{"formula": "MgZn4Se2Te3", "sg": "R3m, no. 160", "case": "+1% uniaxial strain parallel to [1-100]", "xc": "r2SCAN", "calculated smallest direct gap [eV]": 1.107}